{"compound": "orthorhombic BaTeSe", "space_group": "#44", "method": "r2SCAN+rVV10", "shortest Te–Se bond length [Å]": 2.76, "Te–Te nearest-neighbor distance [Å]": 3.05, "shortest Ba–Se bond length [Å]": 3.26}
{"compound": "hexagonal Ga5InBa5", "space_group": "#187", "method": "r²SCAN", "Ga–Ga nearest-neighbor distance [Å]": 2.59, "shortest Ba–Ga bond length [Å]": 3.54, "Ba–Ba nearest-neighbor distance [Å]": 3.56, "shortest Ba–In bond length [Å]": 3.58}
{"compound": "cubic NiCr3", "space_group": "#223", "method": "r²SCAN", "Cr–Cr nearest-neighbor distance [Å]": 2.30, "shortest Cr–Ni bond length [Å]": 2.57}
{"compound": "tetragonal V5CdRb4O15Cl", "space_group": "#75", "method": "r²SCAN", "shortest V–O bond length [Å]": 1.58, "shortest Cd–O bond length [Å]": 2.23, "shortest Cd–Cl bond length [Å]": 2.59, "shortest Rb–O bond length [Å]": 2.89}
{"compound": "tetragonal Zn4Ni5Mo", "space_group": "#123", "method": "r²SCAN", "shortest Ni–Zn bond length [Å]": 2.48, "shortest Mo–Ni bond length [Å]": 2.62}
{"compound": "monoclinic C12H18CuN4O4", "space_group": "#4", "method": "r2SCAN+rVV10", "shortest N–Cu bond length [Å]": 1.93}
{"compound": "cubic HgCs2SiF6", "space_group": "#225", "method": "r²SCAN", "shortest Si–F bond length [Å]": 1.70, "shortest Hg–F bond length [Å]": 2.98, "shortest Cs–F bond length [Å]": 3.37}
{"compound": "triclinic C10H16O5", "space_group": "#1", "method": "r2SCAN+rVV10", "shortest H–O bond length [Å]": 0.98, "shortest C–H bond length [Å]": 1.09, "shortest C–O bond length [Å]": 1.39}
{"compound": "K2TlUBr8", "space_group": "P2/m", "method": "r2SCAN+U", "shortest U–Br bond length [Å]": 2.76, "shortest Tl–Br bond length [Å]": 2.79, "shortest K–Br bond length [Å]": 3.21}
{"compound": "monoclinic PuSc2Na3Te6", "space_group": "#12", "method": "r2SCAN+rVV10", "shortest Sc–Te bond length [Å]": 2.95, "shortest Na–Te bond length [Å]": 3.11, "shortest Pu–Te bond length [Å]": 3.11}
{"compound": "trigonal NpCe2O6", "space_group": "#164", "method": "r2SCAN+U", "shortest Np–O bond length [Å]": 2.34, "shortest Ce–O bond length [Å]": 2.35}
{"compound": "Sr5Cu2In", "space_group": "I4/mcm", "method": "r²SCAN", "Cu–Cu nearest-neighbor distance [Å]": 2.44, "shortest Sr–Cu bond length [Å]": 3.26, "shortest Sr–In bond length [Å]": 3.56}